| crystal | symmetry | case | method | result |
|---|---|---|---|---|
| RbH3P2O6 | P-1 | at T = 300 K | r2SCAN | median group velocity of heat-carrying phonons along the direction of lowest thermal conductivity 1.1 km s⁻¹; median relaxation time τ of the heat carriers in the most thermally resistive direction 2.0 ps |
| Si2Te | Cmcm | at T = 600 K | r²SCAN+rVV10 | median v_g of heat-carrying phonons along the κ_max direction 2.4 km s⁻¹; median phonon scattering time for heat-carrying modes in the direction of best heat conduction 3.7 ps |